{"compound": "gas-phase dissociative electron attachment e⁻ + AlBr3(py) → AlBr2(py)⁻ (as loosely held pieces) + Br", "system": "py: pyridine", "method": "PBE0-D3(BJ)//ωB97X-D3(BJ)", "remark": "not checked against measurements; a ground state's spin is unsure", "thermodynamic threshold (T = 0 K) [eV]": 3.05}